Calculated properties

At the PBE+D3(BJ) level, Al2GaAs3 [Cmc21] (remark: doubtful: it includes the strain energy of another functional's geometry) shows an energy relative to the composition-weighted average of GaAs and AlAs in their P63mc forms of 2.952 meV per atom.

According to MS2, ordered Al₀.₅Ga₀.₅As [Cm] has an energy relative to the composition-weighted average of GaAs and AlAs in their P63mc forms of 1.342 meV per atom.